(0001) YZnPO surface (R3̄m); r2SCAN+rVV10; surface energy 0.72 J/m²
VMo3 (Fm-3m), (211) surface; DFT-r2SCAN; surface energy 3.25 J/m²
(110) Ni₃Cu₁₃ surface (C2/m), non-spin-polarized; DFT-r2SCAN; surface energy 2.00 J/m²
CdBeSe2 (Pna21), (110) surface; r2SCAN+rVV10; surface energy 0.51 J/m²
(100) Ba₂Sc₂O₅ surface (Pbam); DFT-r2SCAN; surface energy 0.94 J/m²
(100) BaGa₂SiS₆ surface (P1); DFT-r2SCAN (remark: may be polar); surface energy 0.55 J/m²
(112) TiTa₃B₄ surface (Pmm2); DFT-r2SCAN; surface energy 3.54 J/m²
(201) Ti₃Ta₂C₄ surface (C2/m); DFT-r2SCAN; surface energy 2.67 J/m²
Cr8Re (I4/mmm), (100) surface; DFT-r2SCAN; surface energy 2.40 J/m²
(111) Ca₂Au₃Ga₂ surface (Cmcm); DFT-r2SCAN; surface energy 0.90 J/m²
(210) Ca₂IrO₅ surface (Pnma); DFT-r2SCAN; surface energy 0.78 J/m²
NdCoAl4 (Pmma), (102) surface, no spin; DFT-r2SCAN; surface energy 1.49 J/m²
(010) Li₂SnS₃ surface (Cc); r2SCAN+rVV10; surface energy 0.54 J/m²
VFe4Co (P4/mmm), (001) surface; DFT-r2SCAN; surface energy 2.92 J/m²
(100) Ta₂NiAs surface (P2₁/m), non-spin-polarized; DFT-r2SCAN; surface energy 1.87 J/m²
(101̄4) La₃Rh₇Pd₂ surface (R3̄m); DFT-r2SCAN; surface energy 1.66 J/m²
(113) BaMnPF surface (P4/nmm); DFT-r2SCAN; surface energy 0.87 J/m²
(131) BaSbO₂Br surface (Cmcm); r2SCAN+rVV10; surface energy 0.55 J/m²
(001) K₃Ag₉Sb₄S₁₂ surface (I4̄); DFT-r2SCAN; surface energy 0.26 J/m²
(103) YNi₅B₂ surface (Immm), non-spin-polarized; DFT-r2SCAN; surface energy 2.00 J/m²
(010) K₂SnTe₂ surface (Cmc2₁); r2SCAN+rVV10 (remark: perhaps lowered by a distortion); surface energy 0.30 J/m²
(010) Cd₃Te₂S surface (Cc); DFT-r2SCAN; surface energy 0.31 J/m²
(021) CBr₃F surface (Pnma); r2SCAN+rVV10; surface energy 0.12 J/m²
(102) orthorhombic Sr₂Si surface; DFT-r2SCAN; surface energy 0.69 J/m²
(101̄1) beta-WSi₂ surface; DFT-r2SCAN (remark: may be polar); surface energy 2.02 J/m²
(021) Ba₂YInSe₅ surface (Cmc2₁); DFT-r2SCAN (remark: perhaps lowered by a distortion); surface energy 0.51 J/m²
AgMg2GaTe4 (Pmn21), (100) surface; r2SCAN+rVV10; surface energy 0.40 J/m²
LuFe4B (P6/mmm), (11-20) surface; DFT-r2SCAN; surface energy 2.37 J/m²
(101̄) Sr₂Y₃Te₆ surface (C2/m); r2SCAN+rVV10; surface energy 0.49 J/m²
Nb5Sn (Cmmm), (131) surface; DFT-r2SCAN; surface energy 1.98 J/m²
Mg3MoO6 (R-3), (21-34) surface; DFT-r2SCAN; surface energy 1.20 J/m²
MgMnTi2O6 (R3), (10-14) surface; DFT-r2SCAN; surface energy 1.07 J/m²